- [Hf(C5H7NO4)(OH)2(H2O)2]⁰(aq), distorted pentagonal bipyramidal, singlet, ligand bound by 1 amine N and 2 carboxyl O; ligand, in any protonation state: L-glutamate: B3LYP-D4/C-PCM with no outer waters shortest hafnium–carboxyl oxygen bond length 2.119 angstrom, d_max(Hf–O_carboxyl) 2.184 angstrom, hafnium–amine nitrogen bond length 2.419 angstrom, d_min(Hf–OH) 2.002 angstrom, Hf–OH bond length (max) 2.037 angstrom, shortest Hf–OH2 bond length 2.300 angstrom